Simulation summary

| crystal | case | theory | remark | result |
|---|---|---|---|---|
| octafluorocyclobutane adsorbed on α-cristobalite SiO2(101) with 2.4 OSiMe3 and 2.4 OH per nm² | molecular adsorption, coverage 0.61 nm⁻² | r²SCAN+rVV10 | distant slab atoms move, so it may depend on the cell's size; one of several forms of this termination | total Bader charge summed over the adsorbate atoms, net of nuclear charge -0.05 e; vacuum energy level shift on adsorption 0.12 eV |
| wurtzite GaN | vacancy–Si defect pair (V<sub>Ga</sub>–Si<sub>Ga</sub>), charge +1, spin 3/2, about C1 symmetry, nucleus: Ga with 4 N at 1.93 to 1.94 Å, 3.89 Å from the atom with the most spin, mean of 2 alike | DD-PBE0 on HSE06 geometries | a state with opposed spins is lower; the ground state is unsure | e²qQ/h for ⁶⁹Ga 10.9 MHz; ∫(ρ↑ − ρ↓) dV over the atom's Voronoi cell -0.004 electrons |
| Cu(100) (clean) vs. a-SiO<sub>2</sub> (4.1 OH nm⁻²) | initial uptake of HfCl4 after the inhibitor aniline (100 Pa; a layer with a one-molecule gap in each cell wherever it stays), precursor partial pressure 10 Pa | transition-state theory on r²SCAN+rVV10 (no better than guessing on published processes) | this method missed its lab check on sticking probabilities; first steps on ideal surfaces, not a film's selectivity; one patch of a glass that a learned potential made; the slab has a lower form; this approach missed its lab check on selectivity; uptake on Cu(100) may be too high | log10(R_Cu(100)/R_SiO<sub>2</sub>) for uptake at 150 °C 0.0; log10(R_Cu(100)/R_SiO<sub>2</sub>) for uptake at 250 °C 0.0 |
| Cl-adsorbed fcc Cu(110), 1 Cl atom per simulation cell | cell cross-section parallel to the surface: 108 Å² | PBEsol + Boltzmann transport | the same calculation in r2SCAN missed its lab check | drift-momentum loss fraction 1 − p on electron scattering (specular = 0) 0.192; resistivity size-effect coefficient per surface, Δρ × t, thick-film limit, average over current directions 2.52 μΩ cm nm; excess resistivity × film thickness per surface, thick-film limit, for current flow along [1-10] 1.72 μΩ cm nm; excess resistivity × film thickness per surface, thick-film limit, for current flow along [001] 3.32 μΩ cm nm; σ<sub>diff</sub> per defect 8.7 Å²; excess ρ·t over the clean surface for a normalized defect density of 1 nm⁻² 1.14 μΩ cm nm |
| porous organosilicate glass (SiCOH) with two methyl groups to three Si (modelled as Si27C18O45H54) | one N2 molecule, at one cell's bottleneck, centred 2.56 Å from the nearest atom of the undisturbed glass, closest contact N to H 2.81 Å, at the transition state | r²SCAN+rVV10 | the glass is a bond-switching model; a lower path may be missing; the top is approximate, as no saddle converged | harmonic wavenumber ν̃ of the highest-frequency guest mode in a rigid glass matrix 2500 cm-1; 2nd highest harmonic frequency of the guest (host atoms fixed) 80 cm-1; 3rd highest harmonic vibrational wavenumber of the guest in the rigid glass 80 cm-1; guest harm. vib. freq. (4th highest, glass fixed) 70 cm-1; guest harm. vib. freq. (5th highest, glass fixed) 40 cm-1 |
| low-density a-InGaZnO<sub>4</sub> (ρ = 5.53 g/cm³) | O atom (neighbours Zn at 2.01 Å (which has 5 O), Zn at 2.05 Å (4 O), In at 2.16 Å (5 O), In at 2.16 Å (4 O); 3.52 Å from the defect) at an O vacancy (charge +1; the missing O was bonded to 3 In and 1 Zn; nearest metals In at 1.9 Å, Zn at 2.2 Å, In at 2.5 Å, In at 2.8 Å and In at 2.9 Å) | HSE06 on r²SCAN geometries | a learned potential made the glass; this form is never the stable one in HSE06 | atomic s spin population ρ<sub>s</sub> in the PAW sphere 0.011 electrons; p-projected spin density integrated over the atomic PAW sphere 0.067 electrons |
| SiMe3Cl adsorbed on bare α-MoO3(010) | coverage 0.77 per nm², reacted: split into SiC2H6Cl (on O) and CH3O (with O from the surface, unbound), 1 Si-C bond opened | r²SCAN+rVV10 | not checked against measurements; other products may be lower | energy of reactive adsorption from the gas phase, negative for exothermic adsorption -0.61 eV |
| amorphous In-Ga oxide (In:Ga = 3:1) | H atom (neighbours In at 1.88 Å (which has 5 O), In at 2.16 Å (5 O), In at 2.44 Å (5 O); nearest O at 2.55 and 2.58 Å) at an O vacancy holding one H (charge +1; as H on metal; the missing O was bonded to 4 In; nearest metals In at 2.0 Å, In at 2.4 Å, In at 2.5 Å, In at 2.6 Å and In at 3.2 Å) | r²SCAN | such values missed their lab check, which had only other elements; a learned potential made the glass; the sign means little, as η is near 1 | C_Q (e²qQ/h) of ²H -0.026 MHz; EFG asymmetry parameter η 0.93 |